substitutional In on Si site 1 (1 Ge and 3 Si neighbors) in layer 5 of the a-Ni0.50(Si,Ge)0.50/Si0.5Ge0.5 interface (sample 4)
functional: r2SCAN (VASP, relaxed, spin orbit: False)
segregation energy E_seg from the bulk: -0.0496 eV
electron SBH shift: 0.644 eV
volume increase due to the dopant: 6.55 Å3

Si-site Se at the junction of amorphous Ti0.50Si0.50 with Si (sample no. 10, layer 1, site no. 2, local environment: 2 Ti, 2 Si)
functional: PET-MAD (a learned potential, unrelaxed)
segregation energy E_seg from the bulk: -1.51 eV